First-principles data

rutile SnO2 [P42/mnm], (100) surface, 4.8 Å film by DFT-HSE06 -> ionization potential (IP) 9.21 eV; vs measured: SnO2 (P42/mnm): ionisation energy = 8.6 eV
Ga₆S₅Se, 2D slab by SCAN (remark: doubtful: it includes the strain energy of another functional's geometry) -> enthalpy of mixing from the two-dimensional end members GaSe and GaS of the same structure type 1.757 meV atom⁻¹